Task: estimate the MS0 result for a neutral lanthanum vacancy in YLaS2 [#166] (28-site supercell).
Answer: density of states within about 0.4 eV of the Fermi level 0.406 states/eV per atom

Q: What does MVS give for a bismuth-for-tantalum substitution in PdTa [#129] (on 1 of 16 sublattice sites)?
A: The density of states within about 0.4 eV of the Fermi level is 0.480 states/eV per atom.

Task: estimate the DFT (PBEsol) result for Sn substituting for Ni in ZrNi2Si2 [I4/mmm] (1 in 10).
Answer: density of states within about 0.4 eV of the Fermi level 0.451 states/eV per atom

Task: estimate the hybrid DFT (HSE06) result for a silicon-for-germanium substitution in Y5Ge3C [#193] (on 1 of 12 sublattice sites).
Answer: density of states within about 0.4 eV of the Fermi level 0.415 states/eV per atom

Q: What does r²SCAN+rVV10 give for a neutral zinc vacancy (8-fold site) in Ga3Zn8Sr3 [#2] (28-site supercell)?
A: The density of states within about 0.4 eV of the Fermi level is 0.401 states/eV per atom.

Task: estimate the DFT (r2SCAN) result for Mo2Ta4ZrHfC6 [#6].
Answer: density of states within about 0.4 eV of the Fermi level 0.260 states/eV per atom and energy of mixing from HfTa2MoC3 and ZrTa2MoC3 in the R3m structure 0.626 meV/atom

Task: estimate the DFT (r2SCAN) result for a neutral lanthanum vacancy in Pd4ScLa2Si3 [#115] (30-site supercell).
Answer: density of states within about 0.4 eV of the Fermi level 0.572 states/eV per atom

Task: estimate the DFT (PBEsol) result for a selenium-for-tellurium substitution (site 2 of 2) in La6GeTe3S2 [#12] (on 1 of 9 sublattice sites).
Answer: density of states within about 0.4 eV of the Fermi level 0.476 states/eV per atom

Q: What does r²SCAN+rVV10 give for a neutral chlorine vacancy (site 2 of 2) in PbAgNa2Cl6 [#146] (30-site supercell)?
A: The density of states within about 0.4 eV of the Fermi level is 0.259 states/eV per atom.

Q: What does r²SCAN+SOC give for a lutetium-for-uranium substitution in ZnNi4U [#216] (on 1 of 4 sublattice sites)?
A: The density of states within about 0.4 eV of the Fermi level is 1.003 states/eV per atom.

Task: estimate the DFT-LDA result for an indium-for-aluminum substitution (next to 6 Al and 6 V) in Al3V2 [#83] (on 1 of 18 sublattice sites).
Answer: density of states within about 0.4 eV of the Fermi level 0.749 states/eV per atom

Q: What does DFT (r2SCAN) give for a neutral hafnium vacancy (6-fold site) in Hf3B2Bi [#194] (36-site supercell)?
A: The density of states within about 0.4 eV of the Fermi level is 0.436 states/eV per atom.

Task: estimate the r²SCAN+D3(BJ) result for SnSc6Se5 [#12].
Answer: density of states within about 0.4 eV of the Fermi level 0.546 states/eV per atom

Task: estimate the HSE06+D3(BJ) result for a tantalum-for-niobium substitution in 3R-NbSe2 [#160] (Ta doping level: 14.3%) (remark: doubtful: the cells may differ in a second way, such as a distortion that only some of them made, so their differences needn't come from the stated change).
Answer: density of states within about 0.4 eV of the Fermi level 0.436 states/eV per atom

Task: estimate the DFT (r2SCAN) result for a tin-for-vanadium substitution in Mo6VTi [#123] (on 1 of 4 sublattice sites).
Answer: density of states within about 0.4 eV of the Fermi level 0.696 states/eV per atom

Q: What does GAM give for a platinum-for-cobalt substitution in L12 Co3V (on 1 of 24 sublattice sites)?
A: The density of states within about 0.4 eV of the Fermi level is 1.177 states/eV per atom.